rVV10 predicts that an atomically thin sheet of NpSeO5 (P2_1/m) (2 layers) has a mean interlayer d-spacing of 5.300 Å. r²SCAN+D3(BJ) predicts that Zr4S5SeTe2 (Pm) has a mean interlayer d-spacing of 6.304 Å. r²SCAN+rVV10 predicts that CrPd2O6 (C2/m) has a mean interlayer d-spacing of 4.303 Å. r²SCAN+D3(BJ) predicts that CuAlTe2 (copper aluminum telluride) (Pm) has a mean interlayer d-spacing of 6.274 Å. r²SCAN+rVV10 gives SnMoS3Se (C2/m) a mean interlayer d-spacing of 6.027 Å. r²SCAN+rVV10 predicts that SnInS2Br (P2_1/m) has a mean interlayer d-spacing of 6.342 Å. r²SCAN+D3(BJ) gives W2SnS4Se2 (Cm) a mean interlayer d-spacing of 6.220 Å. r²SCAN+D3(BJ) predicts that Zr3TaSe8 (C2/m) has a mean interlayer d-spacing of 6.199 Å. r²SCAN+D3(BJ) gives an atomically thin sheet of BiSF (P3m1) (2 layers) (remark: doubtful) a mean interlayer d-spacing of 4.820 Å.